Calculated properties

- short-circuited Ru(0001)/ZrO2(111)/Ru(0001) capacitor with a polar Pca2_1 film, 6 cation planes thick, hcp Ru strained to fit the film, abrupt single-domain model, polarization counted from cubic fluorite, with 1 O removed for each outermost cation at its top interface, polarized away from the top interface: PBEsol on r2SCAN+rVV10 geometries (remark: the same calculation in HSE06 missed its lab check) electron barrier (interface that the polarization points away from) 1.19 eV, electron barrier (interface that the polarization points toward) 1.53 eV, hole barrier (interface that the polarization points away from) 2.61 eV, hole barrier (interface that the polarization points toward) 2.26 eV
- Co(CH2CHCH2)(CO)3 adsorbed on Cl-precovered (8.1 nm⁻²) Si-terminated CoSi2(111), slab cell with a surface area of 1.49 nm²: RPBE//rev-vdW-DF2 (remark: the same calculation in rev-vdW-DF2 missed its lab check on clean surfaces; the surface itself rearranges) adsorption energy (negative if bound) 0.15 eV, change in adsorption energy from the clean surface (positive if weaker) -0.14 eV
- ordered Hf0.5Zr0.5O2 (space group Pc), substitutional C on the O site, O site, CN = 2 Hf + 2 Zr, ⟨d⟩ = 2.19 Å, M = 0 μB (q = +2) and 1 μB (q = +1), metastable geometry for q = +1: r2SCAN + one-dimensional multiphonon theory with HSE06 coupling (remark: it has rearranged away from the named sites; one charge is never the lowest (negative U); from an extrapolated curve; near or past the s-wave limit, so it only shows fast capture; such values missed their lab check badly, and real capture can be far faster) direct multiphonon capture cross-section at 300 K (electron capture at charge +2) 3e-13 cm²
- alpha-Al2O3 (space group R-3c), Zr on Al's site, net spin 1 μB at charge 0 and 2 μB at charge -1: HSE06 (remark: such values missed their lab check) emission width at 0 K (hole capture at charge -1) 0.69 eV
- CoSi (space group P213), Cl trapped at a vacancy of Co, Cl next to 5 Si and 2 Co, including the vacancy's formation, Cl taken from Cl2 gas, removed Co referred to the pure element: PBEsol on rescaled r2SCAN geometries (remark: not checked against measurements) solution energy (without zero-point energy) 6.08 eV, solution energy (with zero-point energy from r2SCAN) 6.11 eV
- TiI4 adsorbed on the Al-terminated (110) face of Al3Ti after preadsorption of 7.1 CH3 species per nm², slab cell with a surface area of 1.4 nm²: r2SCAN+rVV10//rev-vdW-DF2 (remark: the same calculation in rev-vdW-DF2 missed its lab check on clean surfaces; may include the slab's own magnetism; the layer has a lower arrangement that the search missed; the search may have missed a lower arrangement of the layer; the layer is metastable; it binds differently on the clean surface) change in adsorption energy from the clean surface (positive if weaker) 2.20 eV
- hexagonal Ta5N6 (space group P63/mcm), Li interstitial: optB86b-vdW on r2SCAN geometries (remark: not checked against measurements) solution energy (against bulk Li) -1.13 eV
- silicon, Sn–Au complex (Sn(Si)–Au(Si)), charge +1, spin 1, about C3v symmetry, nucleus: Sn with 3 Si at 2.54 Å and 1 Au at 2.70 Å, part of the defect, 2.7 Å from the atom with the most spin: DD-PBE0 on HSE06 geometries (remark: the ground state is unsure) net spin on the atom (in its Voronoi cell) 0.018 electrons
- gas-phase ligand exchange between Ta(CH3)3Cl2 and Ga(CH3)3 to form Ta(CH3)4Cl and Ga(CH3)2Cl: r2SCAN-D4//ωB97X-D3(BJ) (remark: not checked against measurements; a lower saddle may exist) transition-state enthalpy at 298 K (relative to the separated reactants, singlet path, step 1 of 2) 11.7 kJ/mol
- As on Si's site near the interface of pseudomorphic Si0.75Ge0.25 on Si(001), 2.1 Å from the interface 1 plane, in Si0.75Ge0.25, coordinated to 4 Si: HSE06 (remark: one site in one model) net spin moment (charge state +1) 0.00 μB, length of the As atom's shortest bond, to Si (charge state +1) 2.418 Å, intrinsic atomic orbital (IAO) charge of the As atom (charge state +1) 0.02 e
- hydroxylated monoclinic HfO2(-111) slab carrying 2.3 terminal OH groups, 2.3 bridging OH groups and 2.3 H2O molecules per square nanometer of surface, C atom (in C5H7O2; bonded to 3 H and C; C-C 1.50 Å) of reacted acetylacetone (enol) (split into C5H7O2 (on Hf) and H (on O)), coverage = 0.76/nm2: r2SCAN+rVV10 (remark: other products may be lower) bond length C-H 1.09 Å, height above the adsorbate-free surface's top heavy atom 3.6 Å
- Si dangling bond with back-bonds to two Si and one Ge near the interface between SiO2 and Si0.5Ge0.5(001) pseudomorphic to Si, 0.8 Å into the Si0.5Ge0.5 from interface 2, total charge +1, reaction: Si-H + H in a bond of the channel → bare Si + H2: HSE06 (remark: one path at one site in one model; the H2 is bound to the site; this method missed its lab check) energy of the transition state relative to the neutral dangling bond alone, H2 in the gas and a hole at the valence edge of Si0.5Ge0.5 0.92 eV, energy of the final state relative to the neutral dangling bond alone, H2 in the gas and a hole at the valence edge of Si0.5Ge0.5 0.57 eV
- gas-phase ligand metathesis Co(acac)2 + BCl3 → Co(acac)Cl + BCl2OC(CH3)(CHC(CH3)(O)), acac: acetylacetonate: transition-state theory with Eckart tunneling on PW6B95-D3(BJ)//ωB97X-D3(BJ) (remark: not checked against measurements; overstated, as the saddle lies below the reactants) log10 of the rate constant in cm³ molecule⁻¹ s⁻¹ (100 °C, high-pressure limit) -11.5, log10 of the rate constant in cm³ molecule⁻¹ s⁻¹ (200 °C, high-pressure limit) -12.2, log10 of the rate constant in cm³ molecule⁻¹ s⁻¹ (300 °C, high-pressure limit) -12.7, log10 of the rate constant in cm³ molecule⁻¹ s⁻¹ (400 °C, high-pressure limit) -13.0
- clean AlN(10-10) surface, ordered monolayer of the thiol C6HF5S (R-SH → RS* + H*, R = pentafluorophenyl, H* on a surface anion), areal density 3.24 nm⁻², 2-molecule supercell: optB88-vdW on rev-vdW-DF2 geometries (remark: not checked against measurements) reaction energy per molecule (from the uncoated surface and the gas, negative if favourable) -3.79 eV
- 4H-SiC (space group P63mc), Ge on C's site, 4H polytype, hexagonal (h) C site, neutral: r2SCAN + T-matrix (remark: not checked against measurements) lowest resonant phonon-scattering frequency (sharp or broad, from the scattering phase shifts) 5.4 THz
- gas-phase insertion pathway from MoO2Cl2 + SiHCl to MoO2(SiHCl2)Cl: CCSD(T)//ωB97X-D3(BJ) (remark: the same calculation in ωB97M-V missed its lab check on transition metals' reaction enthalpies; a species has a lower, rearranged form) reaction enthalpy at 298 K -164.7 kJ/mol